Computed values

| Compound | Space group | Case | Theory | Result | experiment |
|---|---|---|---|---|---|
| YSc4N5 | R-3m | +0.5% uniaxial strain along [0001] | PBEsol | mean transverse strain ε_trans -0.095 % | - |
| SrScCuS3 | Cmcm | - | PBE | electron effective mass m* 0.78 m_e | - |
| AlAs3Ga5Sb3 | R3 | - | PBEsol | lattice parameter along the a axis 7.206 Å; lattice parameter c 20.60 Å; calculated density 5.192 g/cm³; average nearest-neighbor distance 2.510 Å | - |
| B1 lanthanum antimonide | - | -1% biaxial strain parallel to (001) | vdW-DF2 | minimum optical phonon frequency ω_min at the Γ point (imaginary modes negative) 101.7 cm-1 | - |
| face-centered cubic palladium | - | - | AM05 | N(E) within ~0.2 eV of EF 2.133 states/eV per atom; mean magnitude of the group velocity on the Fermi surface 2.971 10⁵ m/s; GH 53.05 GPa; VRH-averaged elastic modulus E 146.5 GPa; C11 244.6 GPa; C12 184.2 GPa | shear modulus 43.44 GPa (fcc (A1)), Young's modulus 123 GPa (polycrystal, 293 K), C11 234.1 GPa, C12 173 GPa (single crystal, 298 K) |
| α-LiAlO2 | R-3m | +1.5% biaxial strain in the (0001) plane | PBE+D4 | directionally averaged hole effective mass (harmonic mean) 1.761 m_e; strain-induced change in total energy 5.410 meV/atom; average of the two in-plane principal stresses (tension taken as positive) 6.914 GPa | - |
| Hf2TiO6 | Immm | - | PBE | cell volume per atom 11 Å3/atom | - |
| AlAs2In2Sb | I-4m2 | - | PW91 | K0 49 GPa | - |
| MnO6Sr2Ti | Fm-3m | [001]–[110] shear strain: +1.8% | LDA | average nearest-neighbor distance 2.033 Å; minimum first-shell coordination distance d_min of Sr 2.665 Å; largest Sr–ligand distance in the first coordination shell 2.704 Å | - |
| HfPtSi | F-43m | using the TiPtSi cell parameters | PBEsol | average nearest-neighbor distance 2.529 Å; average nearest-neighbor distance at the 4-coordinate Hf site 2.529 Å | - |
| ZrNBr | - | sheet | HSE06 | EA 4.2 eV | - |
| Al2GaInP4 | P3m1 | -1.5% biaxial strain parallel to (0001) | PBE0 | calculated direct gap Eg,dir 2.797 eV | - |
| Al2Ni | Immm | - | PBE | cell volume per atom 14 Å3/atom | - |
| Ge7Ni6Pd2Si | Pm | +0.5% biaxial strain parallel to (001) | rSCAN | N(E) within ~0.4 eV of EF 0.291 states/eV per atom | - |
| AuGaScZr | F-43m | - | PBEsol | cell volume per atom 19 Å3/atom | - |
| BiGe2SbTe5 | Cm | -2.25% (001) biaxial strain, out-of-plane dimension fixed | r²SCAN | average nearest-neighbor distance 2.807 Å; minimum first-shell coordination distance d_min of Ge 2.726 Å; largest Ge–ligand distance in the first coordination shell 3.322 Å | - |